DFT results

1. AlIn₃Ga₂As₆ (P1): HSE06+D3(BJ) (remark: doubtful: it includes the strain energy of another functional's geometry) mixing energy relative to In₂GaAs₃ and Al₂GaAs₃ in the Cc structure 4.385 meV per atom
2. AlInGaAs₃ (P1): LAK (remark: doubtful: it includes the strain energy of another functional's geometry) mixing energy relative to In₂GaAs₃ and Al₂GaAs₃ in the Cc structure 5.926 meV per atom